First-principles data

Ti3BC3 (P4/mmm) by DFT (PBEsol) -> bulk modulus K 231 GPa
Pt7Ag (Fm-3m) by EAM (force field) -> bulk modulus K 273 GPa
AgAu2Cu5 (Cmmm) by DFT (PBEsol) -> bulk modulus K 163 GPa
BeAl2TeSe3 (P1) by DFT (PBEsol) -> bulk modulus K 46 GPa